First-principles data

Within r2SCAN, the (11-20) facet of Cs4KH5 (R-3m) (6.5 Å film) is found to have a surface energy per unit area of 0.24 J/m^2.

The (100) surface of Al4PAs2Sb (I-42m) (11.5 Å film) was studied in LDA (remark: doubtful: it includes the strain energy of another functional's geometry), where its surface energy per unit area equals 1.17 J/m^2.

The (001) surface of BaSi2 (P4332) (15.0 Å film) was studied in TASK, where its theoretical band-gap energy equals 0.00 eV. In the lab, bulk BaSi2 (phase not stated) shows a band gap of 1.3 eV (indirect, approximate).

Y3Cu9Al2 (C2/m) was studied in HSE06, where its density of states within about 0.4 eV of the Fermi energy equals 0.421 states/eV per atom.

Within r2SCAN, Bi(Te) (next to 2 Cd and 2 Zn) in CdZn3STe3 (Pmm2) (1 in 12) is found to have a net spin magnetisation per cell of 1 μB and a largest on-site spin moment of 0.248 μB.

The (110) facet of W4Cr5 (I4/mmm) (12.6 Å film) was studied in r2SCAN, where its ⟨dNN⟩ equals 2.498 angstrom, its extent of the slab's atomic coordinates along the surface normal equals 10.43 angstrom and its minimum nearest-neighbour distance equals 2.377 angstrom.

V(Pd)^0 (9-fold site) in Pd3Pb2Te2 (Pmmn) (28-atom cell, from the pure elements) was studied in HSE06 (remark: doubtful: it includes the strain energy of another functional's geometry), where its formation energy E_f equals 1.26 eV.

S substituting for Te (site 4 of 4) in Mo3VSe4Te4 (P3m1) (25% S) was studied in rSCAN, where its net spin magnetisation per cell equals 0.984 μB and its largest on-site spin moment equals 1.028 μB.

Within HSE06+D3(BJ), a 2D sheet of HfTaS2Se2 (Cm) (1 layer) (remark: doubtful: it includes the strain energy of another functional's geometry) is found to have a ΔEf of -1.17 eV per atom.

Within HSE06, Fe2CoPtNi2 (P4mm) is found to have a theoretical band-gap energy of 0.00 eV.

The (11-20) surface of SrIrZn2 (R-3m) (10.7 Å film) was studied in r2SCAN, where its surface energy per unit area equals 1.16 J/m^2.

Within LDA, the (10-10) surface of NbIrIn (P-62m) (6.7 Å film) is found to have an E_vac − EF of 4.36 eV.

Within HISS, the (010) facet of Mg8Ag2In (Imm2) (14.2 Å film) (remark: doubtful) is found to have a density of states within about 0.2 eV of the Fermi energy of 0.360 states/eV per atom.

Pb(Al) in Cu9GaAl2 (P4/mmm) (1 in 8) was studied in r2SCAN+SOC (remark: doubtful: it includes the strain energy of another functional's geometry), where its ΔE_sub equals 2.29 eV.

The (111) facet of Mg3Ga (Pm-3m) (10.0 Å film) was studied in r2SCAN+SOC (remark: doubtful), where its density of states within about 0.2 eV of the Fermi energy equals 0.330 states/eV per atom.

Within PBEsol, Ag(Ir) in fcc iridium (Fm-3m) (3.7% Ag) is found to have a density of states within about 0.4 eV of the Fermi energy of 0.978 states/eV per atom.

Within MACE-MPA-0 (machine-learned potential), Pd6Ga8Al (R-3) is found to have a bulk modulus K of 104 GPa.

V(Pt)^0 (next to 3 Ni and 9 Pt) in Pt3Ni (P-6m2) (36-atom cell, Pt-rich) was studied in r2SCAN+rVV10 (remark: doubtful: it includes the strain energy of another functional's geometry), where its formation energy E_f equals 1.01 eV.

The (110) facet of Cs2KNiF6 (Fm-3m) (9.4 Å film) was studied in r2SCAN, where its net magnetic moment μ equals 0.14 μB per atom.

Within PBEsol, the (110) facet of Zr4Ta2C5 (C2/m) (9.3 Å film) is found to have a density of states within about 0.2 eV of the Fermi energy of 0.517 states/eV per atom.

ZrRuRhGa (F-43m) was studied in PBEsol, where its density of states within about 0.4 eV of the Fermi energy equals 0.164 states/eV per atom.

V(Ge)^0 (site 3 of 7) in SiGe (P1) (28-atom cell, Si-rich) was studied in HSE06 (remark: doubtful: it includes the strain energy of another functional's geometry), where its formation energy E_f equals 4.08 eV.

Within PBEsol, the (100) facet of In2Ga2BAs5 (I-4m2) (5.9 Å film) is found to have a surface energy per unit area of 0.64 J/m^2.

Within HSE06, Zr(Bi) in YTl2BiS4 (P2/m) (1 in 4) is found to have a theoretical width of the largest electronic gap close to EF of 1.427 eV and a theoretical energy separation between the highest filled and lowest empty states of 0.000 eV.

Within rev-vdW-DF2, the (111) facet of Sc3Sn (Pm-3m) (7.7 Å film) (remark: doubtful: it includes the strain energy of another functional's geometry) is found to have a surface energy per unit area of 1.22 J/m^2.

Within r2SCAN, V(Fe)^0 in L21 TiFe2Ga (32-atom cell, from the pure elements) (remark: doubtful: the cell may not be fully relaxed) is found to have a formation energy E_f of -0.15 eV.

The (11-20) facet of CoPt3Cu3 (R3m) (6.6 Å film) was studied in r2SCAN (remark: doubtful), where its E_vac − EF equals 4.76 eV.

Al(Si) (site 2 of 4) in SnSi2 (P2/m) (1 in 16) was studied in PBEsol, where its ΔE_sub equals -0.02 eV.

Within HSE06, V(P)^0 in Ta5Ni4P4 (P-1) (26-atom cell, from the pure elements) (remark: doubtful: it includes the strain energy of another functional's geometry) is found to have a formation energy E_f of 4.37 eV.

Within HSEsol, Sc4P2SeS (C2/c) (remark: doubtful: it includes the strain energy of another functional's geometry) is found to have a mixing enthalpy with respect to Pmmn Sc2PSe and Pmmn Sc2PS of 2.900 meV/atom.

The (110) facet of TiAuZn2 (Fm-3m) (4.4 Å film) was studied in r2SCAN, where its E_vac − EF equals 4.19 eV.

Cd(Ga) (site 1 of 2) in BaGa4O7 (Pmn2_1) (1 in 16) was studied in TM, where its theoretical width of the largest electronic gap close to EF equals 2.207 eV and its theoretical energy separation between the highest filled and lowest empty states equals 0.469 eV.